Simulation summary

Compound, Symmetry, Case, Theory, Calculated smallest direct gap [eV]
GeSiP2, Cm, -, PBE0@PBE, 1.413
InGa4AlN6 (indium gallium aluminum nitride), Cm, "(010) surface, 14.7 Å thin film", r2SCAN meta-GGA, 2.097